DFT results

According to DFT-r2SCAN, a (001)-cut slab of Y6Ru5Ag (~7 Å thick ({110} of the parent cubic lattice), outermost Ru replaced by Fe) has an E_vac − EF of 3.72 eV.

According to DFT-HSE06, the Cs2PaF7 (001) surface (space group C2/c, #15) (film 7.0 angstroms in thickness) has a surface formation energy of 0.11 J m-2.

According to DFT-r2SCAN, AlVO4 (space group Fd-3m, #227) has a heat of formation of -2.74 eV atom⁻¹.

At the DFT (LDA) level, HfSnS2Se2 (space group P3m1) shows a computed widest band gap in the vicinity of the Fermi level of 0.435 eV and a computed electronic gap between occupied and empty levels of 0.435 eV.

At the DFT-HSE06 level, Y2ZnO4 (space group C2/m, #12) shows a computed widest band gap in the vicinity of the Fermi level of 4.659 eV and a computed electronic gap between occupied and empty levels of 4.659 eV.

According to HISS, the Mg2In7 (0001) surface (space group P-31m, #162) (film 21.9 angstroms in thickness) has a computed VBM–CBM gap of 0.00 eV.

According to DFT-r2SCAN, As substituting for Sb (site 6 of 8) in In2Ga3Al3Sb8 (space group P1) (1 in 16) has a computed widest band gap in the vicinity of the Fermi level of 0.346 eV and a computed electronic gap between occupied and empty levels of 0.346 eV.

According to DFT-PBEsol, Rh4Cu (space group I4/m, #87) has a heat of formation of 0.05 eV atom⁻¹.

At the DFT-HSE06 level, Zr substituting for Sr in Sr2Ag3GaAl4 (space group P-4m2) (25% Zr) shows a density of electronic states g(E) within roughly 0.4 eV on either side of the Fermi level of 0.355 states/eV per atom.

According to MEAM (force field), CrFe3Co8 (space group Cm, #8) has a Hill shear modulus of 70.49 GPa, a Hill-averaged Young's modulus of 189.9 GPa, a highest phonon frequency at q = 0 for the cell used in the calculation of 306.1 cm-1, a Poisson's ratio νH in the Hill approximation of 0.347, a longitudinal wave speed cL in a polycrystal of 5.967 km s⁻¹ and an isotropic aggregate VS of 2.888 km s⁻¹.

According to AM05, the Rb2KOCl (100) surface (space group Cmcm, #63) (film 4.1 angstroms in thickness) (remark: doubtful: the pseudopotential, basis or grid may have caused an error) has an ionization potential of 1.31 eV.

According to DFT (LDA), germanium on the indium site (Ge_In) in YSc2InN4 (space group Cmmm, #65) (substitution level 1/6) (remark: doubtful: it includes the strain energy of another functional's geometry) has a ΔE_sub of 0.37 eV.

At the DFT-r2SCAN level, the neutral iridium vacancy (V_Ir) in ZrIrIn5 (space group P4/mmm, #123) (cell size N_atoms = 28) shows a mean radial displacement of the defect's first coordination shell (positive outward) of -0.085 Å and a largest displacement magnitude among host-lattice atoms of 0.085 Å.

According to DFT-HSE06, the (100) surface of Fr2SnI4 (space group I4/mmm) (12.3 Å film) has a surface formation energy of 0.04 J m-2.

According to DFT-r2SCAN, the CaMgPd (100) surface (space group Pnma, #62) (film 14.5 angstroms in thickness) has an E_vac − EF of 3.74 eV.

At the DFT-HSE06 level, magnesium on the beryllium site (Mg_Be) (next to 4 Te) in Be2Hg2STe3 (space group Pmm2, #25) (substitution level 1/8) shows a computed widest band gap in the vicinity of the Fermi level of 0.994 eV and a computed electronic gap between occupied and empty levels of 0.994 eV.

According to PET-OMat-S (machine-learned potential), Hf3ZrN4 (space group C2/c, #15) has a θD from the mean sound velocity of 486.9 K.

At the DFT-r2SCAN level, the VO (100) surface (space group P4/nmm, #129) (film 9.8 angstroms in thickness) shows a surface formation energy of 0.58 J m-2.

According to MN15-L, Bi substituting for Ti in Ti2GeN (space group P63/mmc) (25% Bi) has a density of electronic states g(E) within roughly 0.4 eV on either side of the Fermi level of 0.443 states/eV per atom.

According to DFT-PBEsol, a neutral Ga vacancy (site 3 of 3) in Y2PdAu3Ga4 (space group P-4m2) (30-atom cell, from the pure elements) has a formation energy E_f of 1.39 eV.

At the DFT-r2SCAN level, the neutral cadmium vacancy (V_Cd) in CdHg2S3 (space group I-4m2, #119) (cell size N_atoms = 30) (remark: doubtful: the moment doesn't fit the electron count, so bands are partly filled on this k-mesh) shows a net μ_spin per cell of 0.820 μB and a maximum local spin moment of 0.065 μB.

At the DFT-r2SCAN level, PbTiO3 (space group C2/m) shows a heat of formation of -2.49 eV atom⁻¹. Experimentally, PbTiO3 (macedonite, P4mm) has a formation enthalpy of -1198.7 kJ/mol (298.15 K).

According to DFT-PBEsol, the neutral nickel vacancy (V_Ni) in TiPdNi4 (space group F-43m, #216) (24-atom host supercell, chemical potentials taken from the elemental phases) has a formation energy E_f of 1.59 eV.

At the DFT-r2SCAN level, CsAgCdTe2 (space group I-4m2, #119) shows a heat of formation of -0.73 eV atom⁻¹.